{"compound": "NbNi on an amorphous alumina substrate", "method": "r2SCAN", "remark": "a learned potential made the glass; this method failed a lab check: effective work function on HfO₂", "effective work function [eV]": 3.90}
{"compound": "zirconium on an amorphous hafnium silicate substrate", "method": "r2SCAN", "remark": "a learned potential made the glass; this method failed a lab check: effective work function on HfO₂", "effective work function [eV]": 4.00}
{"compound": "TaTi on amorphous HfO2", "method": "r2SCAN", "remark": "a learned potential made the glass; this method failed a lab check: effective work function on HfO₂", "effective work function [eV]": 3.74}
{"compound": "FeGa on an amorphous hafnium oxide substrate", "method": "r2SCAN", "remark": "a learned potential made the glass; this method failed a lab check: effective work function on HfO₂", "effective work function [eV]": 3.98}
{"compound": "Ni3Nb on an amorphous silica substrate", "method": "r2SCAN", "remark": "a learned potential made the glass", "effective work function [eV]": 4.21, "vacuum work function of the separated metal slab [eV]": 4.42, "unrelaxed work of separation [J m⁻²]": 0.763}
{"compound": "Ti3Bi on amorphous ZrO2", "method": "r2SCAN", "remark": "a learned potential made the glass; this method failed a lab check: effective work function on HfO₂", "effective work function [eV]": 3.74}
{"compound": "MoNi on an amorphous zirconia substrate", "method": "r2SCAN", "remark": "a learned potential made the glass; this method failed a lab check: effective work function on HfO₂", "effective work function [eV]": 4.20}
{"compound": "V3Zr on amorphous ZrO2", "method": "r2SCAN", "remark": "a learned potential made the glass; this method failed a lab check: effective work function on HfO₂", "effective work function [eV]": 3.79}
{"compound": "InTc on amorphous Al2O3", "method": "r2SCAN", "remark": "a learned potential made the glass; this method failed a lab check: effective work function on HfO₂", "effective work function [eV]": 4.09}
{"compound": "RuW on an amorphous hafnium oxide substrate", "method": "r2SCAN", "remark": "a learned potential made the glass; this method failed a lab check: effective work function on HfO₂", "effective work function [eV]": 4.09}
{"compound": "Hf3Si on an amorphous hafnium silicate substrate", "method": "r2SCAN", "remark": "a learned potential made the glass; this method failed a lab check: effective work function on HfO₂", "effective work function [eV]": 3.84}
{"compound": "barium on an amorphous hafnium silicate substrate", "method": "r2SCAN", "remark": "a learned potential made the glass; this method failed a lab check: effective work function on HfO₂", "effective work function [eV]": 3.65}
{"compound": "Pt3Rh on an amorphous silica substrate", "method": "r2SCAN", "remark": "a learned potential made the glass", "effective work function [eV]": 5.16, "vacuum work function of the separated metal slab [eV]": 5.30, "unrelaxed work of separation [J m⁻²]": 0.541}
{"compound": "InZr on an amorphous alumina substrate", "method": "r2SCAN", "remark": "a learned potential made the glass; this method failed a lab check: effective work function on HfO₂", "effective work function [eV]": 3.73}
{"compound": "Nb3Pb on an amorphous hafnium silicate substrate", "method": "r2SCAN", "remark": "a learned potential made the glass; this method failed a lab check: effective work function on HfO₂", "effective work function [eV]": 4.46}
{"compound": "Au3Ni on amorphous SiO2", "method": "r2SCAN", "remark": "a learned potential made the glass", "effective work function [eV]": 4.90, "vacuum work function of the separated metal slab [eV]": 5.16, "unrelaxed work of separation [J m⁻²]": 0.182}
{"compound": "In3Sr on an amorphous silica substrate", "method": "r2SCAN", "remark": "a learned potential made the glass", "effective work function [eV]": 3.13, "vacuum work function of the separated metal slab [eV]": 2.48, "unrelaxed work of separation [J m⁻²]": 1.24}
{"compound": "Pd3Pt on an amorphous alumina substrate", "method": "r2SCAN", "remark": "a learned potential made the glass; this method failed a lab check: effective work function on HfO₂", "effective work function [eV]": 5.12}
{"compound": "CaZr on an amorphous hafnium silicate substrate", "method": "r2SCAN", "remark": "a learned potential made the glass; this method failed a lab check: effective work function on HfO₂", "effective work function [eV]": 3.76}
{"compound": "RhTi on amorphous HfO2", "method": "r2SCAN", "remark": "a learned potential made the glass; this method failed a lab check: effective work function on HfO₂", "effective work function [eV]": 3.80}
{"compound": "IrRu on an amorphous zirconia substrate", "method": "r2SCAN", "remark": "a learned potential made the glass; this method failed a lab check: effective work function on HfO₂", "effective work function [eV]": 4.68}
{"compound": "LaPt on an amorphous hafnium silicate substrate", "method": "r2SCAN", "remark": "a learned potential made the glass; this method failed a lab check: effective work function on HfO₂", "effective work function [eV]": 3.87}
{"compound": "trinickel aluminide on an amorphous alumina substrate", "method": "r2SCAN", "remark": "a learned potential made the glass; this method failed a lab check: effective work function on HfO₂", "effective work function [eV]": 4.25}
{"compound": "NbZr on amorphous HfSiO4", "method": "r2SCAN", "remark": "a learned potential made the glass; this method failed a lab check: effective work function on HfO₂", "effective work function [eV]": 3.92}